Simulation summary

Compound; Case; Functional; Remark; Quadrupole coupling C_Q of ⁷¹Ga [MHz]
amorphous InGaZnO4 (cooled at 3 K/ps); "Ga atom (bonded to 5 O; to 4 O without the defect; 2.78 Å from the defect) at interstitial H (charge -1; as H on metal; nearest metals In at 1.8 Å, Ga at 2.1 Å, Ga at 2.6 Å, Ga at 2.8 Å and Ga at 2.8 Å)"; HSE06 on r2SCAN geometries; "such values missed their lab check; a learned potential made the glass; usually not the lowest form at this charge; includes a lasting rearrangement of the glass"; -10.0